adsorbed Al(CH3)Cl on Al/Rh-terminated RhAl(110) by rev-vdW-DF2 => shortest Al–Rh bond length between adsorbate and surface 2.56 angstrom, shortest bond between an Al atom of the adsorbate and an Al atom of the surface 2.83 angstrom, shortest Cl–Al bond length between adsorbate and surface 2.50 angstrom, intra-adsorbate Al–C bond length 1.96 angstrom, intra-adsorbate C–H bond length 1.10 angstrom, intra-adsorbate Al–Cl bond length 2.30 angstrom